DFT results

Compound, Method, Remark, Result
reaction Rh(cyclo[CH2CHCHCHCHCH])(MeCp)* → Rh(MeCp)* + cyclo[CH2CHCHCHCHCH]* on Rh(211), rev-vdW-DF2, -, length of the breaking Rh-C bond in the transition state 3.12 Å; magnitude of the TS imaginary frequency with the slab atoms held fixed 91 cm-1; net charge on the adsorbate at the saddle point (Bader partitioning) -0.18 e; E_ZPE(TS) − E_ZPE(IS) -0.01 eV
decomposition of adsorbed Rh(cyclo[CCHCHCHCH]) to an adsorbed rhodium atom and adsorbed cyclo[CCHCHCHCH] on the RhAl(110) surface terminated by both aluminum and rhodium, rev-vdW-DF2, the saddle has no imaginary mode on a rigid slab, length of the breaking Rh-C bond in the transition state 2.71 Å; net charge on the adsorbate at the saddle point (Bader partitioning) -1.64 e; E_ZPE(TS) − E_ZPE(IS) -0.04 eV
reaction RhCp(CO)2* → Rh(CO)2* + (Cp)* on Si-terminated MnP-type RhSi(011) (axes b < a < c), rev-vdW-DF2, the saddle is mainly another motion than the bond's breaking, length of the breaking Rh-C bond in the transition state 2.15 Å; magnitude of the TS imaginary frequency with the slab atoms held fixed 53 cm-1; net charge on the adsorbate at the saddle point (Bader partitioning) -1.17 e; E_ZPE(TS) − E_ZPE(IS) -0.04 eV